Computed values

| Compound | Space group | Functional | Result |
|---|---|---|---|
| tetragonal Cu$_{6}$S$_{8}$TaV | P$\bar{4}$m2 | r2SCAN+SOC | spin splitting ΔE$_{VB}$ 0.00 meV; conduction band spin-splitting energy 0.00 meV |
| tetragonal AuC$_{2}$Cs | P4/mmm | r2SCAN | in-plane electron effective mass m*$_{ab}$ 0.84 m₀; effective electron mass in the c direction 0.22 m₀ |
| orthorhombic Ca$_{3}$Sr$_{2}$ | Ibam | r2SCAN | plasma frequency ω$_{p}$ 2.08 eV; rms band velocity at the Fermi level 3.47 ×10⁵ m/s; resistivity–mean free path product (ρλ) 43.2 ×10⁻¹⁶ Ω m²; minimum plasma energy ħω_p 1.88 eV; maximum Drude plasma frequency 2.36 eV; ρλ product along the best axis 35.3 ×10⁻¹⁶ Ω m² |
| tetragonal Pd$_{9}$TaTi$_{2}$ | P4/mmm | r2SCAN | plasma frequency ω$_{p}$ 2.62 eV; rms band velocity at the Fermi level 2.43 ×10⁵ m/s; resistivity–mean free path product (ρλ) 21.7 ×10⁻¹⁶ Ω m²; minimum plasma energy ħω_p 2.41 eV; maximum Drude plasma frequency 2.72 eV; ρλ product along the best axis 19.2 ×10⁻¹⁶ Ω m² |
| monoclinic C$_{4}$H$_{8}$CuF$_{2}$N$_{2}$O$_{2}$ | P2$_{1}$/c | r2SCAN+rVV10 | effective hole mass parallel to a 1.1 m₀ |
| monoclinic Cl$_{5}$HgKPb | C2/c | r2SCAN+rVV10 | 3p orbital population per K atom (occupied states) 6.0; occupied K 3p band center relative to the valence band maximum -12.10 eV; 6s orbital population per Pb atom (occupied states) 2.0; occupied Pb 6s band center relative to the valence band maximum -5.88 eV; 6p orbital population per Pb atom (occupied states) 1.2; 5d orbital population per Hg atom (occupied states) 10 |
| orthorhombic Ba$_{3}$Ge$_{2}$Sn$_{2}$ | Immm | r2SCAN | nearest-neighbour Ge–Ge distance 2.56 Å; nearest-neighbour Sn–Ge distance 2.76 Å; nearest-neighbour Ba–Ge distance 3.51 Å |
| Cu5ScS4 | Immm | r2SCAN | volume per atom 16 Å^3/atom |
| monoclinic BiSnTi$_{4}$ | C2/m | r2SCAN | Ti-site μ$_{spin}$ magnitude (incl. SOC) 0.29 μ_B; total spin magnetization with SOC 1.35 μB per formula unit |
| Ba2AlGe | Amm2 | r2SCAN | 5p orbital population per Ba atom (occupied states) 6.0; occupied Ba 5p band centre relative to E$_{F}$ -14.09 eV; 3p orbital population per Al atom (occupied states) 2.6; occupied Al 3p band centre relative to E$_{F}$ -1.90 eV; 4s orbital population per Ge atom (occupied states) 1.5; occupied Ge 4s band centre relative to E$_{F}$ -7.96 eV |
| Sr2AcPaN4 | P2/m | r2SCAN | average Bader charge of Sr 1.44 e; average Bader charge of Ac 1.93 e; average Bader charge of Pa 2.47 e; average Bader charge of N -1.82 e |
| tetragonal MnPd$_{6}$Sb | P4/mmm | r2SCAN | density of states at the Fermi level 0.49 per eV per atom |